Calculated properties

Crystal	Space group	Case	Functional	Result
InGa2TeSe2	-	2D slab, uniaxially strained in-plane by +1%, normal to a shortest lattice vector	LDA	calculated minimum direct energy gap 1.114 eV
LaMoN3	P2_1/m	+1% (001) biaxial strain	LAK	calculated minimum direct energy gap 1.867 eV
In3GaSe4	R3m	-	GW (G0W0 from r2SCAN)	calculated minimum direct energy gap 1.372 eV
La5KS8	I-4	-	M05-2X	calculated minimum direct energy gap 5.145 eV
BAl2N2As	P3m1	-	AM05	calculated minimum direct energy gap 0.476 eV
SrO2	I4/mmm	at 6 GPa	HSE06	calculated minimum direct energy gap 4.558 eV; directional harmonic mean hole mass ⟨1/mh*⟩⁻¹ 2.222 m_e
LuGa2Al4P7	Imm2	-	LAK	calculated minimum direct energy gap 1.919 eV
NS2	P42nm	-	HSE06+D3(BJ)	calculated minimum direct energy gap 2.320 eV